Simulation summary

Q: What does DFT-PBE give for K2AgCoF6 (Fm-3m)?
A: The magnetic moment is 0.3 μB per atom.

Q: What does PBE+U give for Rh3Cr2Sr6O15 (R32)?
A: The magnetic moment is 0.1 μB per atom.

Q: What does DFT-PBE give for WTiV2O8 (P2/m) (at 4 GPa)?
A: The magnetic moment is 0.3 μB per atom.

Q: What does DFT-r2SCAN give for TaFeO4 (P2/c)?
A: The magnetic moment is 0.8 μB per atom.